gas-phase reaction MoH2Cp2 + cyclo[OSiH2OSiH2] → MoH(OSiH2OSiH3)Cp2, second reactant: a molecular model of a siloxane ring of two Si; surface modeled: silica; ωB97M-V//ωB97X-D3(BJ); Eckart tunneling coefficient of the highest-lying transition state at 100 °C: 1.1; Eckart tunneling coefficient of the highest-lying transition state at 200 °C: 1; Eckart tunneling coefficient of the highest-lying transition state at 300 °C: 1; Eckart tunneling coefficient of the highest-lying transition state at 400 °C: 1
ligand-exchange pathway from MoOCl4 + AlH(CH3)2 to MoH(O)Cl3 + Al(CH3)2Cl in the gas phase; ωB97M-V//ωB97X-D3(BJ); Eckart tunneling coefficient of the highest-lying transition state at 100 °C: 1; Eckart tunneling coefficient of the highest-lying transition state at 200 °C: 1; Eckart tunneling coefficient of the highest-lying transition state at 300 °C: 1; Eckart tunneling coefficient of the highest-lying transition state at 400 °C: 1
homogeneous gas-phase protolytic reaction between SiCl(CH3)3 and HCOOH producing SiCl(CH3)2(OCHO) and CH4; ωB97M-V//ωB97X-D3(BJ); Eckart tunneling coefficient of the highest-lying transition state at 100 °C: 2.6; Eckart tunneling coefficient of the highest-lying transition state at 200 °C: 1.8; Eckart tunneling coefficient of the highest-lying transition state at 300 °C: 1.4; Eckart tunneling coefficient of the highest-lying transition state at 400 °C: 1.3
gas-phase ligand exchange Al(CH3CH(CH3)O)(CH3)2 + SiH3N(CH3)2 → Al(CH3CH(CH3)O)(N(CH3)2)(CH3) + SiH3CH3; ωB97M-V//ωB97X-D3(BJ); Eckart tunneling coefficient of the highest-lying transition state at 100 °C: 1.1; Eckart tunneling coefficient of the highest-lying transition state at 200 °C: 1; Eckart tunneling coefficient of the highest-lying transition state at 300 °C: 1; Eckart tunneling coefficient of the highest-lying transition state at 400 °C: 1